Computed values

[DFT-PBEsol] CdAlNO [Pmc2_1, #26]: conduction-band effective mass = 0.21 m₀
[DFT-PBEsol] Pt3CdAg [P2/m, #10]: avg. distance from Ag to its 12 NNs = 2.820 Å, avg. distance from Cd to its 12 NNs = 2.820 Å